DFT results

Na4Be4AsP3 (space group No. 44) by DFT-HSE06 → mean atomic volume 17.5 A^3/atom